{"compound": "tetragonal zirconium silicate", "space_group": "I4_1/amd", "system": "substitutional lanthanum impurity at the zirconium site (LaZr), charge +1, spin 1, about C1 symmetry, nucleus: O with 1 Si at 1.68 Å, 1 Zr at 2.23 Å and 1 La at 2.60 Å, 5.15 Å from the atom with the most spin", "method": "HSE06", "remark": "the defect's images may have set the spin's place", "smallest-magnitude principal value of the ¹⁷O hyperfine tensor [MHz]": 12.3, "¹⁷O HFC principal value A_ii (second largest in magnitude) [MHz]": 13.0, "largest-magnitude principal value of the ¹⁷O hyperfine tensor [MHz]": -113, "core contribution to the ¹⁷O Fermi contact term [MHz]": 35.4}